First-principles data

Sn4Bi2P (#166) by MACE-MPA-0 (machine-learned potential) -> shear modulus (Hill average) 11.52 GPa, Young's modulus (Hill average) 31.11 GPa, elastic constant C11 50.20 GPa, elastic constant C12 22.40 GPa, elastic constant C13 31.22 GPa, elastic constant C33 40.62 GPa
Sc3TaNb2C6 (#12) by PET-MAD-S 1.6 (machine-learned potential) -> shear modulus (Hill average) 160.7 GPa, Young's modulus (Hill average) 385.0 GPa, Poisson's ratio (Hill average) 0.198, longitudinal speed of sound in a polycrystal 7.978 km/s, transverse speed of sound in a polycrystal 4.896 km/s, elastic Debye temperature 705.8 K
KSrSb (#194) by MACE-MPA-0 (machine-learned potential) -> shear modulus (Hill average) 14.36 GPa, Young's modulus (Hill average) 35.73 GPa, elastic constant C11 39.32 GPa, elastic constant C12 17.40 GPa, elastic constant C13 13.99 GPa, elastic constant C33 40.05 GPa
CoAg2Cu (R3m) by EAM (force field) -> shear modulus (Hill average) 40.35 GPa, Young's modulus (Hill average) 109.4 GPa, elastic constant C11 193.0 GPa, elastic constant C12 96.92 GPa, elastic constant C13 86.54 GPa, elastic constant C33 207.9 GPa
Pd4Cu5 (Immm) by MEAM (force field) -> shear modulus (Hill average) 48.18 GPa, Young's modulus (Hill average) 131.8 GPa, Poisson's ratio (Hill average) 0.368, longitudinal speed of sound in a polycrystal 4.630 km/s, transverse speed of sound in a polycrystal 2.114 km/s, elastic Debye temperature 303.9 K
ordered Cd0.8Zn0.2S0.8Se0.2 (#160) by PET-MAD-S 1.6 (machine-learned potential) -> shear modulus (Hill average) 17.10 GPa, Young's modulus (Hill average) 46.84 GPa, elastic constant C11 87.61 GPa, elastic constant C12 46.93 GPa, elastic constant C13 43.13 GPa, elastic constant C33 98.12 GPa
Rh2ZnIn5 (P42/m) by PET-OMAD-S (machine-learned potential) -> shear modulus (Hill average) 41.74 GPa, Young's modulus (Hill average) 108.8 GPa, elastic constant C11 147.5 GPa, elastic constant C12 64.62 GPa, elastic constant C13 74.46 GPa, elastic constant C33 112.2 GPa
Ba2HgO2Br2 (C2/m) by MACE-MPA-0+D3(BJ) (machine-learned potential) -> shear modulus (Hill average) 13.53 GPa, Young's modulus (Hill average) 35.86 GPa, Poisson's ratio (Hill average) 0.325, longitudinal speed of sound in a polycrystal 2.960 km/s, transverse speed of sound in a polycrystal 1.506 km/s, elastic Debye temperature 168.5 K